Formula & System & Functional & net magnetization [Bohr magnetons per atom] \\
\hline
cubic perovskite potassium nickel trifluoride & +1.5% equibiaxial strain in (001) & WC & 0.00 \\